formula, symmetry, case, functional, ionization potential (IP) [eV]
Ga3InAsPSb2(0 1 0) surface, Cm, 10.5 Å thick layer, GGA-PBEsol, 4.79
ZnMgSe2(11-20) surface, P3m1, 10.2 Å thick layer, GGA-PBEsol, 5.96